{"formula": "Ni7Al", "sg": "Fm-3m", "xc": "r2SCAN", "CIE 1976 lightness": 83, "a* value": 3, "CIE b*": 0.00, "C* (CIELAB color)": 3}
{"formula": "V2Rh3Pd", "sg": "No. 65", "xc": "r2SCAN", "CIE 1976 lightness": 87, "a* value": 1, "CIE b*": 0.00, "C* (CIELAB color)": 1}
{"formula": "La2Ag4InGa3", "sg": "No. 115", "xc": "r2SCAN", "CIE 1976 lightness": 78, "a* value": 0.00, "CIE b*": 8, "C* (CIELAB color)": 8}
{"formula": "Ca2Os3B5", "sg": "C2", "xc": "r2SCAN", "CIE 1976 lightness": 68, "a* value": -1, "CIE b*": -1, "C* (CIELAB color)": 1}